Simulation summary

r2SCAN gives ZrLaAsO [No. 129] a formation enthalpy of -2.24 eV per atom.
HSE06 predicts that C16H13N3S2 [No. 4] has a calculated E_gap of 3.96 eV.
r2SCAN gives Pt14IrCo [No. 38] a μ0M of 0.33 T and a spin polarisation P(EF) of -8 %.
r2SCAN predicts that Al2La [No. 191] has a smallest aluminum–aluminum separation d_min of 2.58 Å and a shortest La–Al bond length of 3.41 Å.
r2SCAN gives PdNbSi [No. 62] a main component Vzz of the EFG tensor at Nb of -2.64 ×10²¹ V/m², a η of the EFG at Nb of 0.52, a magnitude of CQ(Nb) of 20.4 MHz, a highest-frequency Nb NQR line of 3.32 MHz, a main component Vzz of the EFG tensor at Si of 1.21 ×10²¹ V/m² and a η of the EFG at Si of 0.06.
r2SCAN+U predicts that cubic perovskite NiRbF3 has a Pugh's ratio B/G of 1.79, a longitudinal elastic wave velocity (vl) of 5.48 km/s, a vt of 3.10 km/s, a mean sound velocity vm of 3.45 km/s, a θ_Debye of 431 K and a κL,min of 1.1 W/mK. In the lab, NiRbF3 (P63/mmc) shows a Debye temperature of 325 K (single crystal, calorimetric, low temperature, lattice part after subtracting calculated spin-wave specific heat, ac calorimetry).
r2SCAN gives Ni4SrSbAs2 [No. 123] a bandwidth of hyperbolic dispersion of 0.00 eV and a mean imaginary part of the interband dielectric function from 800 to 2500 nm of 30.
r2SCAN predicts that ZnFe5Ti4 [No. 123] has a μ0M of 0.45 T and a spin polarisation P(EF) of -4 %.